Computed values

beta-Si3N4 (P63/m), Re on Si's site, net spin 0 μB at charge -1 and 1 μB at charge -2, in a metastable form at charge -2 by r2SCAN (remark: one charge is never the lowest (negative U); this method missed its lab check) -> transition level above valence band (-1/-2) 4.34 eV, transition level below conduction band (-1/-2) 0.64 eV
monoclinic HfO2 (P21/c), Y on Hf's site by DD-RSH-CAM (remark: this method missed its lab check) -> transition level above valence band (+1/-1) 1.52 eV, transition level below conduction band (+1/-1) 5.26 eV
sphalerite zinc telluride, Al_Zn by DD-RSH-CAM (remark: spin-orbit coupling matters here, and is left out; this method missed its lab check) -> transition level above valence band (+1/-1) 2.42 eV, transition level below conduction band (+1/-1) 0.38 eV
Al7BN8 (Cm), Mo_Al, an ordered alloy, on the 4b site with 4 N neighbours at a mean 1.90 Å by r²SCAN with HSE06 band edges (remark: less sure for a partly filled d or f shell; the host's gap may be too narrow) -> transition level above valence band (-1/-2) 4.21 eV, transition level below conduction band (-1/-2) 0.88 eV